1. ordered MgSe$_{0.5}$S$_{0.5}$ (Pnma, No. 62), gap: HSE06, wavelength: 589, thickness: 500: r2SCAN with independent particles and HSE06's gap spread of the absorption onset energy E$_{onset}$ between polarisations 0.60 eV, α(589 nm) 0.00 per μm, maximum theoretical power conversion efficiency (PCE) of a solar absorber layer 500 nm thick 0.4 %, ion-clamped dielectric constant within the independent-particle approximation (IPA) 4.14, Abbe value 20.5